DFT results

crystal & symmetry & functional & result \\
\hline
PtSi & No. 140 & DFT-r2SCAN & ε″ (interband, 3 eV) 16; ε″ (interband, 5 eV) 8.0 \\
Sc2IrPt3Sn4 & No. 115 & DFT-r2SCAN & lightness in the CIE L*a*b* color space 79; color coordinate a* 0.00; color parameter b* 5; CIELAB chroma C* 5 \\
Sr4BiPI2 & No. 10 & r2SCAN+rVV10 shifted to the HSE06 gap & theoretical absorption onset relative to the band gap 0.26 eV; direct-transition absorption onset at α = 10 × 10⁴ cm⁻¹ 2.47 eV; absorption coefficient at 589 nm from direct transitions 4.3 per μm; ideal solar conversion efficiency of a 0.5 micron thick PV cell without phonon-assisted absorption 25.5 % \\
PrTi2Al20 & Fd-3m & DFT-r2SCAN & ε″ (interband, 0.5 eV) 123; ε″ (interband, 0.75 eV) 152; ε″ (interband, 1 eV) 107; ε″ (interband, 1.25 eV) 69; ε″ (interband, 1.5 eV) 45; ε″ (interband, 2 eV) 27 \\